DFT results

| Compound | Space group | Functional | ⟨dNN⟩ (Cd site, 13-fold coordination) [Å] |
|---|---|---|---|
| Cd2AgZn | Pm | GGA-PBEsol | 3.004 |